compound	symmetry	case	functional	remark	result
m-hafnium oxide	-	Co-on-Hf substitution, charge 0, spin 5/2, about C1 symmetry, nucleus: O with 1 Co at 2.11 Å and 3 Hf at 2.14 to 2.26 Å, 2.11 Å from the atom with the most spin	HSE06	a lower, rearranged state exists	isotropic hyperfine interaction with the oxygen-17 nucleus -8.68 MHz; ¹⁷O axial hyperfine parameter b with A∥ = a + 2b -3.27 MHz; CQ(¹⁷O) -1.54 MHz; nuclear quadrupole coupling asymmetry η 0.45; spin density integrated over the atom's Voronoi cell 0.109 electrons; s-orbital spin population in the atom's PAW sphere 0.006 electrons
α-quartz silica	-	missing Si atom next to a F-on-O substitution, charge -2, spin 1/2, about C1 symmetry, nucleus: O with 1 Si at 1.60 Å, with the most spin	PBEsol on HSE06 geometries	HSE06, which gave the structure, may spread the hole too far	isotropic hyperfine interaction with the oxygen-17 nucleus -53.5 MHz; ¹⁷O axial hyperfine parameter b with A∥ = a + 2b -84.6 MHz; CQ(¹⁷O) -8.44 MHz; spin density integrated over the atom's Voronoi cell 0.565 electrons
α-Al2O3	R-3c	Zn on Al's site, charge 0, spin 1/2, about C1 symmetry, nucleus: O with 4 Al at 1.86 to 1.99 Å, 2.65 Å from the atom with the most spin	HSE06	-	isotropic hyperfine interaction with the oxygen-17 nucleus -5.03 MHz; ¹⁷O axial hyperfine parameter b with A∥ = a + 2b -7.25 MHz; CQ(¹⁷O) 1.72 MHz; nuclear quadrupole coupling asymmetry η 0.71; spin density integrated over the atom's Voronoi cell 0.041 electrons; s-orbital spin population in the atom's PAW sphere 0.001 electrons